Calculations on Se in P3121 ((0001)-plane biaxial strain: -2.25%, cell clamped out of plane) with PBE+D3(BJ) yield a total energy per atom referenced to zero strain of 3.903 meV per atom and a half-trace of the in-plane stress tensor (compression negative) of -1.232 GPa.

With DFT (PBEsol), we obtain for CuAu-ordered AlGaN2 in P-4m2 (uniaxial strain ε = -1% along [001]) a total energy per atom referenced to zero strain of 0.576 meV per atom and a longitudinal stress in uniaxial tension (+) or compression (−) of -1.624 GPa.